DFT results

Cu12Al3Ag (space group C2/m) by DFT (r2SCAN) → E_form -0.12 eV/atom
AgCuF3 (space group Pnma) by WC (remark: doubtful: it includes the strain energy of another functional's geometry) → E_form -1.31 eV/atom
PdPtIn2F12 (space group C2/m) by optB88-vdW (remark: doubtful: it includes the strain energy of another functional's geometry) → E_form -1.86 eV/atom
Ta3NbC (space group C2/m) by r²SCAN+SOC (remark: doubtful: it includes the strain energy of another functional's geometry) → E_form -0.36 eV/atom
trigonal strontium calcium nitride SrCa2N2 (space group P-3m1, #164) by PET-OMat-S (machine-learned potential) → E_form -0.70 eV/atom
Pb3Zn2S2Te3 (space group Cm) by DFT (PBEsol) → E_form -0.34 eV/atom
orthorhombic intermetallic ScPtGaAl (space group Cmc2_1, #36) by r²SCAN+SOC → E_form -1.01 eV/atom
orthorhombic cobalt magnesium aluminum silicide Co6Mg3AlSi2 (space group Immm, #71) by SevenNet-l3i5 (machine-learned potential) → E_form -0.33 eV/atom
tetragonal niobium molybdenum tungsten oxide Nb2MoWO10 (space group P-4m2, #115) by hybrid DFT (HSE06) (remark: doubtful: it includes the strain energy of another functional's geometry) → E_form -2.30 eV/atom
monoclinic calcium manganese rhenium oxide Ca2Mn3ReO16 (space group Cm, #8) by rVV10 → E_form -1.88 eV/atom
tetragonal lanthanum titanium tin oxide LaTiSnO6 (space group I-4, #82) by DFT (PBEsol) → E_form -2.42 eV/atom
orthorhombic Sc4PAsBi2 (space group Imma, #74) by PET-OMat-S (machine-learned potential) → E_form -0.97 eV/atom
cubic intermetallic ZrCd3 (space group Pm-3m, #221) by optB86b-vdW (remark: doubtful: it includes the strain energy of another functional's geometry) → E_form -0.13 eV/atom
monoclinic LaTaO4 (space group P2_1/c, #14) by hybrid DFT (HSE06) (remark: doubtful: it includes the strain energy of another functional's geometry) → E_form -3.41 eV/atom
monoclinic intermetallic CoCu2 (space group P2/m, #10) by hybrid DFT (HSE06) (remark: doubtful: it includes the strain energy of another functional's geometry) → E_form 0.05 eV/atom
tetragonal gold gallium telluride AuGaTe2 (space group I-42d, #122) by DFT (r2SCAN) → E_form -0.27 eV/atom
rhombohedral intermetallic Pt4Au3 (space group R-3m, #166) by PET-OMat-S (machine-learned potential) → E_form 0.01 eV/atom
rhombohedral barium strontium lanthanum oxide BaSr2La4O9 (space group R3, #146) by DFT (PBEsol) → E_form -3.15 eV/atom
tetragonal niobium sulfide Nb5S4 (space group I4/m, #87) by DFT (r2SCAN) → E_form -1.04 eV/atom
monoclinic hafnium titanium zirconium nitride HfTi3Zr8N4 (space group C2/m, #12) by SevenNet-l3i5 (machine-learned potential) → E_form -0.96 eV/atom
monoclinic zirconium platinum selenide ZrPtSe4 (space group C2/m, #12) by r²SCAN+D3(BJ) → E_form -0.97 eV/atom
monoclinic CuAlSTe (space group Cc, #9) by WC → E_form -0.54 eV/atom
tetragonal intermetallic MnCo3Ga4 (space group P4/mmm, #123) by PET-OMat-S (machine-learned potential) → E_form -0.23 eV/atom
rhombohedral BiSbSeTe2 (space group R3m, #160), two-dimensional crystal, 1L by PET-OMat-S+D3(BJ) (machine-learned potential) → E_form -0.14 eV/atom
monoclinic Pb6Sn4S6Te3Se (space group Cm, #8) by PET-MAD-S 1.6 (machine-learned potential) → E_form -0.52 eV/atom
Ag6Al (space group R-3) by r²SCAN-L (remark: doubtful: it includes the strain energy of another functional's geometry) → E_form -0.01 eV/atom
orthorhombic potassium silver antimonide K2AgSb (space group Cmcm, #63) by SOGGA → E_form -0.33 eV/atom
CoCuSn6 (space group R-3) by DFT (r2SCAN) → E_form 0.19 eV/atom
tetragonal ruthenium zinc oxide Ru2ZnO6 (space group P4_2/mnm, #136) by DFT (PBEsol) → E_form -1.10 eV/atom
trigonal strontium tin selenide SrSn2Se3 (space group P-3m1, #164) by WC (remark: doubtful: it includes the strain energy of another functional's geometry) → E_form -0.95 eV/atom
rhombohedral tin telluride SnTe2 (space group R-3m, #166) by r²SCAN+D3(BJ) → E_form -0.14 eV/atom
Hf2Nb2C3 (space group C2/m) by r²SCAN-L (remark: doubtful: it includes the strain energy of another functional's geometry) → E_form -0.87 eV/atom